Simulation summary

- parallel-stacked PtSe2 (top)/ZrS2 (bottom) bilayer in the AbC BcA configuration, site letters run upward, cations lowercase and anions uppercase, layers constrained to equal in-plane lattice constants: HSE06 on r²SCAN+rVV10 geometries (remark: not checked against measurements) computed energy band gap 1.02 eV